DFT results

[PET-OMat-S (machine-learned potential)] GaAlPN in P3m1, trigonal: E_f = -0.41 eV atom⁻¹
[MACE-MPA-0 (machine-learned potential)] Zr4MoPd in P4/mmm: E_f = -0.22 eV atom⁻¹
[WC] ordered TaW₀.₅Mo₀.₅P₂ in P3m1, trigonal (remark: doubtful: it includes the strain energy of another functional's geometry): E_f = -0.76 eV atom⁻¹
[WC] ScPt₂Al in P6₃/mmc, hexagonal (remark: doubtful: it includes the strain energy of another functional's geometry): E_f = -1.16 eV atom⁻¹
[r²SCAN+SOC] TaTi₂Mo₅ in I4/mmm, tetragonal: E_f = -0.10 eV atom⁻¹
[LDA] ScSbO4 in P21/c: E_f = -2.71 eV atom⁻¹
[HSE06] ordered In₀.₅Al₀.₅Si in P4/mmm, tetragonal (remark: doubtful: it relaxed to a cell whose proportions differ from the given one's by over 8%): E_f = 0.39 eV atom⁻¹
[MACE-MPA-0 (machine-learned potential)] MgNi₅ in Cmmm, orthorhombic: E_f = -0.04 eV atom⁻¹
[HSE06] Nb2NiSi2 in P4/mbm: E_f = -0.61 eV atom⁻¹
[PBEsol] Ni5Li in P4/mmm: E_f = 0.04 eV atom⁻¹
[HSE06] Rh₄CuAl₅ in P4/mmm, tetragonal (remark: doubtful: it includes the strain energy of another functional's geometry): E_f = -1.14 eV atom⁻¹
[PET-OMat-S (machine-learned potential)] Ag₂ZnTiTe₄ in I-4, tetragonal: E_f = -0.34 eV atom⁻¹
[RPA@r²SCAN] NaInRuH6 in P312 (remark: doubtful: it includes the strain energy of another functional's geometry): E_f = -0.06 eV atom⁻¹
[PBEsol] SrMgNI in P63mc: E_f = -0.99 eV atom⁻¹
[PET-MAD-S 1.6 (machine-learned potential)] Y₃Sc₂InN₆ in P4/mmm, tetragonal: E_f = -1.67 eV atom⁻¹
[LDA] tantalum diarsenide in P6₂22, hexagonal: E_f = -0.18 eV atom⁻¹
[PBEsol] ordered Cd₀.₇₅Hg₀.₂₅SbAs₀.₇₅P₀.₂₅ in R3m, rhombohedral: E_f = 0.11 eV atom⁻¹
[MACE-MPA-0 (machine-learned potential)] Sc2MnNi2Sn in P-3m1: E_f = -0.39 eV atom⁻¹
[SCAN+rVV10] ordered Sn₀.₂₅Ge₀.₁₂₅Si₀.₆₂₅ in Cmm2, orthorhombic: E_f = 0.13 eV atom⁻¹
[PBEsol] TaVIr6Al4 in I4/mmm: E_f = -0.82 eV atom⁻¹
[vdW-DF-cx] chalcopyrite In₀.₅Ga₀.₅As (remark: doubtful: it includes the strain energy of another functional's geometry): E_f = -0.22 eV atom⁻¹
[r²SCAN+rVV10] CaLa₂GeO in P4/mmm, tetragonal: E_f = -1.61 eV atom⁻¹
[PET-MAD-S 1.6 (machine-learned potential)] Hg₂ZnSeTe₂ in I-4m2, tetragonal: E_f = -0.35 eV atom⁻¹
[PBEsol] Ag4Cu3AuSb4 in I-42m: E_f = 0.03 eV atom⁻¹